Computed values

- InGa2PAs2 (P3m1): DFT-PBEsol volume 23.6 Å³ per atom
- defect chalcopyrite CdGa2Se4 (I-4), neutral Ga vacancy (site 1 of 2), 35-atom cell, from the pure elements: DFT-PBEsol formation energy 3.35 eV